First-principles data

r2SCAN+rVV10 predicts that FrRbAg₂Te₂ [P3̄m1] has an energy offset between the first and second valence bands of 0.00 eV.